rev-vdW-DF2 gives tantalum pentaiodide (Pnma, No. 62) an atomic volume of 38.3 A^3/atom.